r²SCAN predicts that Y₃FrF₁₀ [Fm-3m] has a single-axis rms displacement u_rms (Fr, 0 K) of 0.034 angstrom, a single-axis rms displacement u_rms (Y, 0 K) of 0.035 angstrom and a single-axis rms displacement u_rms (F, 0 K) of 0.062 angstrom.
r²SCAN gives SiPN3 [Cc] a stiffness coefficient c11 of 256 GPa, a stiffness coefficient c12 of 76.8 GPa, a stiffness coefficient c13 of 29.5 GPa, a stiffness coefficient c22 of 408 GPa, a stiffness coefficient c23 of 54.0 GPa and a stiffness coefficient c33 of 373 GPa.